DFT results

PbTlXeF3 (P4/nmm) was studied in r2SCAN+rVV10, where its shear modulus equals 9 GPa and its Young's modulus equals 22 GPa.

TlBa2NiO5 (Imma) was studied in r2SCAN+U, where its density equals 6.97 g/cm³, its energy above competing phases equals 43 meV/atom and its states at Fermi level equals 0.03 per eV per atom.

Within PBEsol+DMFT at 600 K, paramagnetic, Mn3B2O6 (R-3) (double counting: following, kelvin: 600) is found to have a gap of the paramagnet by DMFT of 4.8 eV, a paramagnet's largest lasting local moment along one axis by DMFT of 4.9 μB and a largest instantaneous local moment along one axis by DMFT of 4.87 μB.

Within HSE06, NbHgRbF6 (F-43m) is found to have a calculated least direct gap of 3.53 eV.

TaIrBe (P-62m) was studied in r2SCAN, where its volume equals 13.2 Å³ per atom.

Au2Gd (I4/mmm) was studied in r2SCAN, where its calculated band gap equals 0.00 eV.

Within HSE06, SnCsI3 (P63/mmc) is found to have a calculated least direct gap of 1.98 eV.

In2Zr (I41/amd) was studied in r2SCAN, where its volume equals 22.1 Å³ per atom.

LiCoCrO4 (P4122) was studied in r2SCAN, where its formation energy equals -1.91 eV per atom.

TiCa2F6 (P-3m1) was studied in r2SCAN, where its volume equals 12.7 Å³ per atom.

Within DD-r2SCANH with spin-orbit coupling, Cu3YSe3 (R-3) is found to have a calculated band gap of 1.87 eV. In the lab, Cu3YSe3 (trigonal, P-3) shows a band gap of 0.88 eV (thermal gap from conductivity).

Within HSE06, GaMg2LiSe4 (I-4) is found to have a calculated band gap of 3.11 eV.

AlInK2Se4 (I-4) was studied in r2SCAN, where its density equals 3.63 g/cm³, its energy above competing phases equals 42 meV/atom and its cohesive energy equals 3.42 eV/atom.

Within r2SCAN+U, Mo2Fe2O5F3 (Amm2) is found to have a density of 5.17 g/cm³ and an energy above competing phases of 62 meV/atom.

V3MnLi2O8 (R3) was studied in r2SCAN+U, where its volume equals 10.3 Å³ per atom.

U2SrO6 (P3112) was studied in r2SCAN, where its density equals 9.03 g/cm³, its energy above competing phases equals 41 meV/atom and its cohesive energy equals 6.83 eV/atom.

Within HSEsol, B3 CaTe is found to have a formation energy of -1.55 eV per atom. When CaTe (NaCl type, Fm-3m) is measured, the formation enthalpy is -65 kcal/mol (298 K).

MnCl2F (C2/c) was studied in r2SCAN+U+rVV10, where its magnetic moment equals 0.00 μB per atom.

Within r2SCAN+rVV10, KBa2Au2Bi (P-3m1) is found to have a shear modulus of 14 GPa and a Young's modulus of 37 GPa.

Ag2O3 (Fdd2) was studied in PBE, where its bulk modulus equals 71 GPa.

K2NaAlF6 (Fm-3m) was studied in PBE0, where its calculated band gap equals 10.06 eV.

Within r2SCAN, GaNi5CaSi2 (Cmcm) is found to have a formation energy of -0.52 eV per atom.

T2-phase Nb5GeB2 was studied in r2SCAN, where its volume equals 14.4 Å³ per atom.

Within r2SCAN, Hg2SiTe4 (I-4) is found to have a magnetic moment of 0.00 μB per atom.